GaAlSe3 (Cm), (010) surface, 3.8 Å film
functional: PBEsol
mean NN distance: 2.362 angstrom
vertical distance between the film's topmost and bottommost nuclei: 3.700 angstrom
shortest interatomic distance: 2.323 angstrom

rhombohedral ordered Ga₀.₂Al₀.₈P (R3m, #160), (11-20) slab, t_film = 5.8 Å
functional: PBE
mean NN distance: 2.354 angstrom
vertical distance between the film's topmost and bottommost nuclei: 4.311 angstrom
shortest interatomic distance: 2.331 angstrom

trigonal ordered In₀.₅Ga₀.₅S (P-3m1, #164), nanosheet, number of layers: 1
functional: r²SCAN+D3(BJ)
mean NN distance: 2.429 angstrom
thickness excluding van der Waals radii: 4.901 angstrom
unit cell dimension a: 3.711 angstrom

rhombohedral Al₂NP (R3m, #160), (11-20) slab, t_film = 5.2 Å
functional: PBE
mean NN distance: 1.979 angstrom
vertical distance between the film's topmost and bottommost nuclei: 4.339 angstrom
shortest interatomic distance: 1.818 angstrom

ScCuSi (scandium copper silicide), (10-10) slab, around 11 Å in thickness, indices relative to the ordered structure's axes, outermost Sc exchanged for Mg
functional: PBEsol
mean NN distance: 2.525 angstrom
thickness excluding van der Waals radii: 9.975 angstrom
nearest-neighbor distance between a substituted site and the rest of the film: 2.657 angstrom

KI (potassium iodide), (001) slab, around 11 angstroms thick, outermost potassium swapped out for rubidium
functional: PBE
mean NN distance: 3.594 angstrom
thickness excluding van der Waals radii: 7.363 angstrom
nearest-neighbor distance between a substituted site and the rest of the film: 3.594 angstrom

trigonal AuCdSn₂ intermetallic (P-3m1, #164), (10-10) slab, t_film = 7.8 Å
functional: PBEsol
mean NN distance: 2.782 angstrom
vertical distance between the film's topmost and bottommost nuclei: 6.144 angstrom
shortest interatomic distance: 2.775 angstrom

Cs2LiVS4 (Fddd), (100) surface, 4.4 Å film
functional: PBEsol
mean NN distance: 2.467 angstrom
vertical distance between the film's topmost and bottommost nuclei: 4.135 angstrom
shortest interatomic distance: 2.076 angstrom

In (P63/mmc), (10-10) surface, 5.8 Å film
functional: PBEsol
mean NN distance: 3.124 angstrom
vertical distance between the film's topmost and bottommost nuclei: 3.073 angstrom
shortest interatomic distance: 3.124 angstrom

monoclinic ScMnAu₄ intermetallic (C2/m, #12), (010) slab, t_film = 7.2 Å
functional: PBE
mean NN distance: 2.737 angstrom
vertical distance between the film's topmost and bottommost nuclei: 5.366 angstrom
shortest interatomic distance: 2.677 angstrom

trigonal ZrTi₂N₃ (zirconium titanium nitride) (P-3m1, #164), (10-10) slab, t_film = 5.3 Å
functional: PBEsol
mean NN distance: 1.943 angstrom
vertical distance between the film's topmost and bottommost nuclei: 4.147 angstrom
shortest interatomic distance: 1.905 angstrom

orthorhombic In₂AlP₂Sb (Imm2, #44), (100) slab, t_film = 10.5 Å
functional: PBEsol
mean NN distance: 2.498 angstrom
vertical distance between the film's topmost and bottommost nuclei: 9.363 angstrom
shortest interatomic distance: 2.345 angstrom

orthorhombic CoPt₂Ni intermetallic (Pmmm, #47), (110) slab, t_film = 8.7 Å
functional: PBE
mean NN distance: 2.589 angstrom
vertical distance between the film's topmost and bottommost nuclei: 6.540 angstrom
shortest interatomic distance: 2.535 angstrom

monoclinic ordered GeS₀.₅Se₀.₅ (P2₁/m, #11), nanosheet, number of layers: 1
functional: rVV10
mean NN distance: 2.503 angstrom
thickness excluding van der Waals radii: 2.674 angstrom
unit cell dimension a: 3.886 angstrom
unit-cell parameter b: 8.703 angstrom

hcp Cd, (0001) slab, t_film = 10.6 Å
functional: PBEsol
mean NN distance: 2.994 angstrom
vertical distance between the film's topmost and bottommost nuclei: 7.931 angstrom
shortest interatomic distance: 2.994 angstrom

hexagonal AlNb₂ intermetallic (P6₃/mmc, #194), (11-20) slab, t_film = 7.0 Å
functional: PBEsol
mean NN distance: 2.702 angstrom
vertical distance between the film's topmost and bottommost nuclei: 5.261 angstrom
shortest interatomic distance: 2.636 angstrom